Simulation summary

Y4Rh3Pt (space group P4/mmm) (+3% biaxial strain in the (110) plane) was studied in PET-MAD-S 1.6 (machine-learned potential), where its ΔE vs. the undeformed cell equals 17.05 meV/atom and its mean in-plane stress (negative in compression) equals 4.487 GPa.
rosiaite-type lead metaantimonate (under uniaxial strain of +0.75% in the [1-100] direction) was studied in DFT (PBEsol) (remark: without LO-TO splitting), where its highest optical phonon frequency at Γ equals 638 cm-1.
HfTiTa2Si4 (space group Pmmm, orthorhombic) was studied in optB88-vdW (remark: doubtful: it includes the strain energy of another functional's geometry), where its formation enthalpy equals -0.27 eV/atom.
HfV3 (space group P4/nmm, tetragonal) was studied in MS1, where its density of states N(E) averaged over approximately E_F ± 0.2 eV equals 1.508 states/eV per atom.